Simulation summary

PBEsol on HSE06 geometries predicts that N on O's site next to a vacancy of Y in cubic Y2O3 (Ia-3) (charge -1, spin 1/2, on the Y site with 6 O at a mean 2.28 Å, about C1 symmetry, nucleus: Y with 6 O at 2.24 to 2.33 Å, 5.0 Å from the atom with the most spin) (remark: this charge is never the stable one; the isotropic part lacks core polarization) has an isotropic ⁸⁹Y hyperfine coupling a of -2.77 MHz and an axial ⁸⁹Y hyperfine coupling b (A∥ = a + 2b) of -0.29 MHz.